In experiments on unstrained Pt (Fm-3m), the plasma energy is 5.1 eV.
Q: What does BLYP give for Pt (applied [110]–[001] shear of +3.6%)?
A: The DOS within ~0.2 eV of E_F is 2.018 states/eV per atom, the average Fermi velocity is 3.694 10⁵ m/s, the polarization-averaged intraband plasma energy is 7.911 eV, the bulk resistivity × MFP, directional mean is 3.967 10⁻¹⁶ Ω m², the E(ε) − E(0) is 2.341 meV atom⁻¹ and the shearing stress is 1.383 GPa.